Calculated properties

| Formula | Space group | Case | Theory | Remark | Result |
|---|---|---|---|---|---|
| Mo2W | P-3m1 | - | DFT-PBE | - | density of states within about 0.2 eV of the Fermi energy 0.558 states/eV per atom; average electron speed at the Fermi level 7.548 10⁵ m/s |
| ordered Sn0.5Ge0.5C | - | freestanding sheet | DFT-PBEsol | - | mean 2D Young's modulus 117.0 N/m |
| SiGe2N4 | I-42d | - | DFT-r2SCAN | - | calculated bandgap 3.17 eV |
| Cd2PCl(11-20) slab | P3m1 | 8.6 Å thick film | DFT-r2SCAN | - | VBM depth below vacuum 5.49 eV |
| ordered Ge0.5Si0.5O2 | C2221 | neutral silicon self-interstitial (Si_{i}), pure-element reservoirs, 24-atom supercell | DFT-PBEsol | - | defect formation energy 2.56 eV |
| NiPtTi2Si4 | Pm | - | SevenNet-0 (machine-learned potential) | - | compression modulus 150 GPa |
| antifluorite dipotassium selenide(111) slab | Fm-3m | 4.3 Å thick film | DFT-PBE | doubtful: it includes the strain energy of another functional's geometry | E_surf 0.13 J/m^2 |
| ordered In0.5Al0.5P0.5Sb0.5 | P3m1 | - | DFT-PBEsol | - | formation enthalpy -0.19 eV per atom |
| Co3IrRu | Cm | copper-on-ruthenium substitution (Cu_{Ru}), 14.3% Cu-doped | DFT-PBEsol | - | a 8.359 Å; unit-cell parameter b 2.579 Å; lattice parameter c 6.207 Å; ⟨d⟩ from the doped site to its 12 NNs 2.547 Å; ΔV/V (per-atom volumes) -0.185 % |
| Pd6Te5Se | R32 | - | PET-OMat-S (machine-learned potential) | - | Hill-averaged shear modulus G_H 16.81 GPa; Hill Young's modulus E_H 47.56 GPa; largest normal-mode wavenumber at the simulation cell's Brillouin-zone center 168.3 cm-1; mixing energy relative to PdSe and PdTe in the P63/mmc structure 3.744 meV per atom |
| Mg4Cs8SbAs3I4 | P1 | - | DFT (LDA) | - | volume per atom 40.7 Å³ per atom |
| Hf2CN | P-3m1 | neutral carbon-on-nitrogen antisite defect (C_{N}), 36-atom supercell | DFT-r2SCAN | - | mean outward displacement of first-shell atoms from the defect site -0.006 Å; maximum host-atom displacement 0.028 Å |
| YNbO4 | P2/c | (001) surface, 7.9 Å film | DFT-r2SCAN | - | mean nearest-neighbour distance 1.937 Å; film thickness (nucleus to nucleus) 7.254 Å; minimum nearest-neighbour distance 1.832 Å |
| In | Im-3m | (001) surface, 5.6 Å film | r2SCAN+D4 | doubtful: the k-mesh, or the interpolation on it, may be too coarse | density of states within about 0.2 eV of the Fermi energy 0.529 states/eV per atom |
| Ag3Ni(111) slab | Pm-3m | 4.6 Å thick film | DFT-PBE | - | mean nearest-neighbour distance 2.663 Å; film thickness (nucleus to nucleus) 2.441 Å; minimum nearest-neighbour distance 2.663 Å |
| ordered Mg0.375Zn0.625O | Pm | neutral hydrogen in an interstitial position (H_{i}), pure-element reservoirs, 32-atom supercell | DFT-PBE | - | defect formation energy 1.56 eV |